Task: estimate the HSE06 result for a pair made of the gallium vacancy and a zinc-for-gallium substitution (VGa–ZnGa) in α-GaN (net magnetization 0 μB (q = 0), 1 μB (q = -1), metastable geometry for q = -1) (remark: the same atoms are lower as another defect).
Answer: E(-1/0) - E_VBM 2.04 eV and E_CBM - E(-1/0) 1.17 eV

Q: What does DD-RSH-CAM give for In on Zr's site in HfZrO4 [P21] (an ordered alloy) (remark: this method missed its lab check)?
A: The E(-1/+1) - E_VBM is 1.59 eV.